{"formula": "K2CaZnAs2", "sg": "Ibam", "xc": "r²SCAN+rVV10", "Vzz(As) [×10²¹ V/m²]": -12.4, "η of the EFG at As": 0.41, "magnitude of the As quadrupole coupling constant [MHz]": 92.9, "highest zero-field quadrupole resonance frequency of the As nuclei [MHz]": 47.7}
{"formula": "BaSrZn₃", "sg": "Cmcm", "xc": "r²SCAN+rVV10", "Vzz(Ba) [×10²¹ V/m²]": 0.27, "η of the EFG at Ba": 0.19, "magnitude of the Ba quadrupole coupling constant [MHz]": 1.54, "highest zero-field quadrupole resonance frequency of the Ba nuclei [MHz]": 0.775, "Vzz(Sr) [×10²¹ V/m²]": -2.05, "η of the EFG at Sr": 0.02}
{"formula": "CoCuSc₂", "sg": "P4/mmm", "xc": "r2SCAN meta-GGA", "Vzz(Sc) [×10²¹ V/m²]": 0.20, "η of the EFG at Sc": 0.00, "magnitude of the Sc quadrupole coupling constant [MHz]": 1.04, "highest zero-field quadrupole resonance frequency of the Sc nuclei [MHz]": 0.224, "Vzz(Co) [×10²¹ V/m²]": 0.72, "η of the EFG at Co": 0.00}
{"formula": "Au₈In₂Pd", "sg": "C2/m", "xc": "r2SCAN meta-GGA", "Vzz(Pd) [×10²¹ V/m²]": -1.21, "η of the EFG at Pd": 0.30, "magnitude of the Pd quadrupole coupling constant [MHz]": 19.4, "highest zero-field quadrupole resonance frequency of the Pd nuclei [MHz]": 5.71, "Vzz(In) [×10²¹ V/m²]": 4.32, "η of the EFG at In": 0.88}
{"formula": "Sb2As", "sg": "C2/m", "xc": "r²SCAN+rVV10", "Vzz(As) [×10²¹ V/m²]": -3.61, "η of the EFG at As": 0.42, "magnitude of the As quadrupole coupling constant [MHz]": 27.2, "highest zero-field quadrupole resonance frequency of the As nuclei [MHz]": 14.0}
{"formula": "Rh2Zn", "sg": "C2/m", "xc": "r2SCAN meta-GGA", "Vzz(Zn) [×10²¹ V/m²]": -2.78, "η of the EFG at Zn": 0.76, "magnitude of the Zn quadrupole coupling constant [MHz]": 8.21, "highest zero-field quadrupole resonance frequency of the Zn nuclei [MHz]": 2.26}
{"formula": "ScRh6Si4", "sg": "P-6m2", "xc": "r2SCAN meta-GGA", "Vzz(Sc) [×10²¹ V/m²]": -2.11, "η of the EFG at Sc": 0.00, "magnitude of the Sc quadrupole coupling constant [MHz]": 11.2, "highest zero-field quadrupole resonance frequency of the Sc nuclei [MHz]": 2.41}
{"formula": "CoFe₂", "sg": "I4/mmm", "xc": "r2SCAN meta-GGA", "Vzz(Fe) [×10²¹ V/m²]": 0.31, "η of the EFG at Fe": 0.00, "Vzz(Co) [×10²¹ V/m²]": 0.03}
{"formula": "Pb4Fe3O8Cl", "sg": "P4/mmm", "xc": "r²SCAN+U", "Vzz(Cl) [×10²¹ V/m²]": 2.66, "η of the EFG at Cl": 0.00, "magnitude of the Cl quadrupole coupling constant [MHz]": 5.26, "highest zero-field quadrupole resonance frequency of the Cl nuclei [MHz]": 2.63}
{"formula": "B₂Fe₃Zn", "sg": "C2/m", "xc": "r2SCAN meta-GGA", "Vzz(Zn) [×10²¹ V/m²]": -3.70, "η of the EFG at Zn": 0.14, "magnitude of the Zn quadrupole coupling constant [MHz]": 10.9, "highest zero-field quadrupole resonance frequency of the Zn nuclei [MHz]": 3.26}
{"formula": "At₆Cs₂KTh", "sg": "P4/mmm", "xc": "r²SCAN+rVV10", "Vzz(Cs) [×10²¹ V/m²]": 0.13, "η of the EFG at Cs": 0.25, "magnitude of the Cs quadrupole coupling constant [MHz]": 0.011, "highest zero-field quadrupole resonance frequency of the Cs nuclei [MHz]": 0.002}
{"formula": "Ac₂BaI₈", "sg": "C2/m", "xc": "r²SCAN+rVV10", "Vzz(Ba) [×10²¹ V/m²]": 10.2, "η of the EFG at Ba": 0.44, "magnitude of the Ba quadrupole coupling constant [MHz]": 58.3, "highest zero-field quadrupole resonance frequency of the Ba nuclei [MHz]": 30.1, "Vzz(Ac) [×10²¹ V/m²]": -9.13, "η of the EFG at Ac": 0.92}
{"formula": "Ge₂In₃NiY₃", "sg": "P6̄2m", "xc": "r2SCAN meta-GGA", "Vzz(Y) [×10²¹ V/m²]": -0.89, "η of the EFG at Y": 0.64, "Vzz(Ni) [×10²¹ V/m²]": 0.80, "η of the EFG at Ni": 0.25, "magnitude of the Ni quadrupole coupling constant [MHz]": 3.13, "highest zero-field quadrupole resonance frequency of the Ni nuclei [MHz]": 1.58}
{"formula": "B₂GeIr₅Mg₂", "sg": "P4/mbm", "xc": "r2SCAN meta-GGA", "Vzz(Mg) [×10²¹ V/m²]": 0.83, "η of the EFG at Mg": 0.15, "magnitude of the Mg quadrupole coupling constant [MHz]": 4.00, "highest zero-field quadrupole resonance frequency of the Mg nuclei [MHz]": 1.19, "Vzz(Ge) [×10²¹ V/m²]": 9.31, "η of the EFG at Ge": 0.00}
{"formula": "Ba4YCuW2O12", "sg": "P4/mmm", "xc": "r2SCAN meta-GGA", "Vzz(Ba) [×10²¹ V/m²]": -1.51, "η of the EFG at Ba": 0.03, "magnitude of the Ba quadrupole coupling constant [MHz]": 8.60, "highest zero-field quadrupole resonance frequency of the Ba nuclei [MHz]": 4.30, "Vzz(Y) [×10²¹ V/m²]": 0.98, "η of the EFG at Y": 0.00}
{"formula": "Ag₂Au₈Zn", "sg": "C2/m", "xc": "r2SCAN meta-GGA", "Vzz(Ag) [×10²¹ V/m²]": -1.04, "η of the EFG at Ag": 0.61, "Vzz(Zn) [×10²¹ V/m²]": 0.64, "η of the EFG at Zn": 0.76, "magnitude of the Zn quadrupole coupling constant [MHz]": 1.90, "highest zero-field quadrupole resonance frequency of the Zn nuclei [MHz]": 0.522}
{"formula": "FePdAu", "sg": "I4mm", "xc": "r2SCAN meta-GGA", "Vzz(Fe) [×10²¹ V/m²]": 5.02, "η of the EFG at Fe": 0.00, "Vzz(Pd) [×10²¹ V/m²]": 3.67, "η of the EFG at Pd": 0.00, "magnitude of the Pd quadrupole coupling constant [MHz]": 58.6, "highest zero-field quadrupole resonance frequency of the Pd nuclei [MHz]": 17.6}
{"formula": "Rb3In(OH)6", "sg": "R-3c", "xc": "r2SCAN meta-GGA", "Vzz(Rb) [×10²¹ V/m²]": 6.04, "η of the EFG at Rb": 0.36, "magnitude of the Rb quadrupole coupling constant [MHz]": 19.5, "highest zero-field quadrupole resonance frequency of the Rb nuclei [MHz]": 9.96, "Vzz(In) [×10²¹ V/m²]": -2.41, "η of the EFG at In": 0.00}
{"formula": "AsI₆MgTl", "sg": "P312", "xc": "r²SCAN+rVV10", "Vzz(Tl) [×10²¹ V/m²]": -3.02, "η of the EFG at Tl": 0.00, "Vzz(Mg) [×10²¹ V/m²]": 0.016, "η of the EFG at Mg": 0.00, "magnitude of the Mg quadrupole coupling constant [MHz]": 0.079, "highest zero-field quadrupole resonance frequency of the Mg nuclei [MHz]": 0.024}
{"formula": "NPtTi₃", "sg": "Cmcm", "xc": "r2SCAN meta-GGA", "Vzz(N) [×10²¹ V/m²]": -0.38, "η of the EFG at N": 0.14, "magnitude of the N quadrupole coupling constant [MHz]": 0.186, "highest zero-field quadrupole resonance frequency of the N nuclei [MHz]": 0.146}
{"formula": "Y2CoRuSi2", "sg": "P-4m2", "xc": "r2SCAN meta-GGA", "Vzz(Ru) [×10²¹ V/m²]": 2.17, "η of the EFG at Ru": 0.00, "magnitude of the Ru quadrupole coupling constant [MHz]": 24.2, "highest zero-field quadrupole resonance frequency of the Ru nuclei [MHz]": 7.26, "Vzz(Si) [×10²¹ V/m²]": -0.83, "η of the EFG at Si": 0.53}
{"formula": "CoNi₅", "sg": "P4/mmm", "xc": "r2SCAN meta-GGA", "Vzz(Co) [×10²¹ V/m²]": -1.34, "η of the EFG at Co": 0.00, "magnitude of the Co quadrupole coupling constant [MHz]": 13.6, "highest zero-field quadrupole resonance frequency of the Co nuclei [MHz]": 2.92}
{"formula": "SrNpO3", "sg": "Imma", "xc": "r²SCAN+U", "Vzz(Sr) [×10²¹ V/m²]": -6.44, "η of the EFG at Sr": 0.64, "magnitude of the Sr quadrupole coupling constant [MHz]": 47.5, "highest zero-field quadrupole resonance frequency of the Sr nuclei [MHz]": 7.65}
{"formula": "PPt₅Zn", "sg": "P4/mmm", "xc": "r2SCAN meta-GGA", "Vzz(Zn) [×10²¹ V/m²]": 0.34, "η of the EFG at Zn": 0.00, "magnitude of the Zn quadrupole coupling constant [MHz]": 1.00, "highest zero-field quadrupole resonance frequency of the Zn nuclei [MHz]": 0.300, "Vzz(P) [×10²¹ V/m²]": 1.41, "η of the EFG at P": 0.00}